DD-RSH-CAM gives C₁₄H₁₆Cl₂N₂O₆ (#2) (at 1 GPa) a computed minimum direct band gap of 4.165 eV. MS-PBEl predicts that C₃H₁₂GaN (#160) has a computed minimum direct band gap of 6.390 eV. r2SCAN+D3(BJ) gives SnH₃BCl₅NSi (#11) a computed minimum direct band gap of 5.534 eV. TPSS predicts that CuLuO₂ (#166) (-2.4% uniaxial strain along [1-100]) has a computed minimum direct band gap of 2.770 eV.